Calculated properties

We ran HSE06 + SOC on holes in stannous sulfate in Pnma and found that its Seebeck coefficient at 300 K and a carrier concentration of 1e+18 cm⁻³ is 635 μV K⁻¹, its Seebeck coefficient at 300 K and a carrier concentration of 1e+19 cm⁻³ is 437 μV K⁻¹, its Seebeck coefficient at 300 K and a carrier concentration of 1e+20 cm⁻³ is 244 μV K⁻¹ and its Seebeck coefficient at 300 K and a carrier concentration of 1e+21 cm⁻³ is 84 μV K⁻¹.